First-principles data

L12 Mn3Ge (Pm-3m), -1.2% uniaxial strain along [001]
functional: LAK
total magnetic moment per atom: 2.9 μB per atom
observed: unstrained Mn3Ge (D0_22, I4/mmm): saturation moment per atom = 0.23 μB (298 K, composition Mn3.4Ge)

monoclinic Fe6La3Si2Ge (C2/m)
functional: hybrid DFT (HSE06)
total magnetic moment per atom: 1.2 μB per atom

tetragonal AuNi3Fe2 (P4/mmm), on the lattice of Fe2Ni3Cu
functional: DFT-PBEsol
total magnetic moment per atom: 1.1 μB per atom

hexagonal Co2Si (P-62m)
functional: MS2
total magnetic moment per atom: 0.7 μB per atom

monoclinic Ni5Co (P2/m)
functional: AM05
total magnetic moment per atom: 0.8 μB per atom

orthorhombic Pt2MnMg (Pmmm), at 1.5 GPa
functional: rSCAN
total magnetic moment per atom: 0.0 μB per atom

monoclinic VSeBr (P21/m)
functional: MN15-L
total magnetic moment per atom: 0.7 μB per atom

Y3Fe2Hg (P4/mmm)
functional: DFT (LDA)
remark: not the ground state
total magnetic moment per atom: 0.3 μB per atom

cubic AlCoMn2 (F-43m), +4.5% shear strain between [110] and [001]
functional: PBEsol+SOC
remark: doubtful: the result may owe much to the strain of another method's geometry
total magnetic moment per atom: 1.8 μB per atom
observed: unstrained AlCoMn2 (inverse Heusler, F-43m): saturation moment per atom = 0.5 μB

monoclinic HgCdMn2S3Se (Pm)
functional: SCAN0
remark: not the ground state
total magnetic moment per atom: 1.2 μB per atom

hexagonal Fe3SnGe2 (P6/mmm), -1% uniaxial strain along [11-20]
functional: rev-vdW-DF2
total magnetic moment per atom: 0.7 μB per atom

trigonal Mn5Ge (P-3m1)
functional: DFT (r2SCAN)
total magnetic moment per atom: 3.1 μB per atom